* fluorite-type SiO2 (Fm-3m): PBEsol relative total energy (I4/mmm phase taken as zero) 1121 meV atom⁻¹
* Ta2O5 (tantalum pentoxide) (Pmmn, no. 59): SevenNet-0 (machine-learned potential) relative total energy (I4/mmm phase taken as zero) -104.4 meV atom⁻¹